Computed values

When a near-interface Ge dangling-bond defect backed by one Ge and two Si at SiO2 on relaxed Si0.5Ge0.5(001) (0.5 Å into the Si0.5Ge0.5 from interface 2, total charge 0, reaction: Ge-H + H2O → Ge-OH + H2) is calculated with r2SCAN+rVV10 + transition-state theory with a kT/h prefactor (remark: one path at one site in one model; the products have a lower arrangement; not checked against measurements), the log10 of the zero-point-corrected reverse rate per second (at 125 °C) is 0.2 and the log10 of the zero-point-corrected reverse rate per second (at 400 °C) is 5.6.
When a-Al2O3/a-SiO2 interface with a nearby oxygen vacancy (0.5 Å into the amorphous SiO2 from interface 1, total charge +2, reaction: H in the O vacancy + H on a nearby anion → the vacancy + H2) is calculated with r2SCAN + transition-state theory with a kT/h prefactor (remark: one path at one site in one model; an end point may not be fully relaxed; the products have a lower arrangement; not checked against measurements), the log10 of the zero-point-corrected reverse rate per second (at 125 °C) is 9.5 and the log10 of the zero-point-corrected reverse rate per second (at 400 °C) is 11.1.